Crystal	Space group	System	Method	E_surf [J/m2]
LiSc3S4	R-3m	(01-15) surface	r2SCAN meta-GGA	0.68
Al1 Be4 Cu1 O6	#194	(11-22) face	r2SCAN+U	1.83
Mn2Co8Pt10B	R-3m	(0001) surface	r2SCAN meta-GGA	1.43
Nb2 S1	#194	(20-21) face	r2SCAN+D4	1.74